Computed values

Within r2SCAN meta-GGA, o-YMnO₃ is found to have a magnetic moment per atom of 0.0 Bohr magnetons per atom. Experimentally, YMnO3 (hexagonal, P63cm) has a saturation moment per atom of 0.04 μB (in a saturating field, average per Mn over oxygen-deficient strained film on Al2O3 with coexisting ferromagnetic and antiferromagnetic regions, SQUID magnetometry).

Sr2CoGe2O7 (space group C2/c) was studied in r2SCAN+U, where its ΔHf equals -2.4 eV/atom.

Within HSE06 hybrid DFT, BiGaO4 (space group Cmmm) is found to have an average volume per atom of 12 Å³ per atom.

Mn₃Co₄Ge₆ (space group Cmm2) was studied in r2SCAN meta-GGA, where its density equals 8.06 g cm⁻³, its E_hull (compound itself excluded from the hull) equals 118 meV atom⁻¹, its atomisation energy per atom equals 4.07 eV/atom and its Fermi-level density of states equals 0.28 per eV per atom.

Mn2Al5 (space group P63/mmc) was studied in r2SCAN meta-GGA, where its ΔHf equals -0.2 eV/atom.

oP10-CrB₄ was studied in r2SCAN meta-GGA, where its ΔHf equals -0.3 eV/atom.

Within r2SCAN+U, LaCu7O12 (space group Im-3) is found to have a magnetic moment per atom of 0.0 Bohr magnetons per atom.

Within HSE06 hybrid DFT, perovskite MnTiO₃ is found to have a calculated energy gap of 2.8 eV.

Within r2SCAN+rVV10, TeCl (201) (space group C2/m) is found to have a surface formation energy of 0.2 J m⁻².

Within r2SCAN meta-GGA, NaYO2 (space group C2/c) is found to have a modulus of elasticity in shear of 65 GPa and an elastic modulus (E) of 161 GPa.

In₂GeTe (space group I4̄2d) was studied in r2SCAN meta-GGA, where its average volume per atom equals 33 Å³ per atom.

Sr2AlSbO6 (space group Fm-3m) was studied in r2SCAN meta-GGA, where its average volume per atom equals 12 Å³ per atom.

MoMn₂B₄ (space group Immm) was studied in r2SCAN meta-GGA, where its average volume per atom equals 9 Å³ per atom.

MgCoAs2O7 (space group P21/c) was studied in r2SCAN+U, where its maximum local magnetic moment equals 2.57 μ_B, its magnetisation μ0M equals 0.00 T and its E(lowest non-FM order) − E(FM) equals -1 meV per magnetic atom.

Within derived from r2SCAN and from the RPA on formation and cohesion (on r2SCAN's orbitals), TiCoPt (space group P4/nmm) is found to have a RPA correction to the DFT formation energy of 0.12 eV/atom.

Ba₄P₂O (space group I4/mmm) was studied in HSE06 hybrid DFT, where its calculated lowest direct bandgap equals 1.28 eV and its calculated fundamental gap including spin–orbit effects equals 1.25 eV.

K₂SiAs₂ (space group Ibam) was studied in HSE06 hybrid DFT, where its calculated lowest direct bandgap equals 2.09 eV.

Na₃Zn₂O₄ (space group Pnnm) was studied in r2SCAN meta-GGA (remark: the magnetic order is undecided), where its maximum local magnetic moment equals 0.29 μ_B, its magnetisation μ0M equals 0.10 T, its abs((N_↑ − N_↓)/(N_↑ + N_↓)) at EF equals 80 % and its E(lowest non-FM order) − E(FM) equals 2 meV per magnetic atom.

SmNbO4 (space group C2/c) was studied in r2SCAN meta-GGA, where its modulus of elasticity in shear equals 57 GPa and its elastic modulus (E) equals 151 GPa.

Within r2SCAN meta-GGA, the (210) surface of IrSbTe (space group P213) is found to have a surface formation energy of 1.3 J m⁻².

FeCo (space group R3̄m) was studied in r2SCAN meta-GGA, where its magnetic moment per atom equals 2.4 Bohr magnetons per atom. In experiments on FeCo (Pm-3m), the saturation moment per atom is 2.42 μB (ordered alloy).

CaLaMgTaO6 (space group P21) was studied in HSE06 hybrid DFT, where its calculated energy gap equals 6.0 eV.

Within r2SCAN meta-GGA, Ag₄HgGe₂S₇ (space group Cc) is found to have an incompressibility of 51 GPa.

Within r2SCAN meta-GGA, CaSiN₂ (010) (space group Cmce) is found to have a surface formation energy of 0.8 J m⁻².